LiNb2O5 in Cmcm
functional: HSE06
theoretical bandgap: 0.00 eV

Sr5P8 in C2/m
functional: r²SCAN
largest eigenvalue of κ_lat (r2SCAN, phonon BTE, T = 300 K): 2.86 W/mK

W2MnB2 in P4/mbm
functional: Meep, on r²SCAN
WGP ER (λ = 248 nm): 35.2 dB
optical transmission through the wire-grid polarizer (WGP) at 248 nm: 45 %

Mg3Si4O10(O2) in Cc
functional: r²SCAN
clamped-ion permittivity ε∞ computed with the r2SCAN functional: 2.43